Simulation summary

Compound; Functional; Remark; d_min(Rh_ads-Rh_surf) [Å]; Shortest C–Rh bond length between adsorbate and surface [Å]; Shortest H–Rh bond length between adsorbate and surface [Å]; Longest C–C bond in the adsorbed species [Å]; Longest Rh-C bond length in the adsorbate [Å]; C–H bond length in the adsorbate [Å]
Rh(cyclo[CCH2CH2CHCHCH2CH2CH])Cp adsorbed on Rh(100); rev-vdW-DF2; an adsorbate's ring lies on the surface, and has nearly left its metal; 2.63; 2.04; 1.95; 1.55; 2.52; 1.14